Calculated properties

| compound | space group | case | method | conduction band minimum below the vacuum level [eV] |
|---|---|---|---|---|
| HfSnO<sub>4</sub> (hafnium tin oxide) | P2<sub>1</sub>/c | (001) surface, 8.0 Å thick layer | PBE0@PBE | 3.38 |